Cd3 In2 N8 P2 Zn1 (P1); WC (remark: doubtful: it includes the strain energy of another functional's geometry); ΔE<sub>mix</sub> vs. Pmn21 Zn<sub>2</sub>InPN<sub>4</sub> and Pmn21 Cd<sub>2</sub>InPN<sub>4</sub> 12.83 meV/atom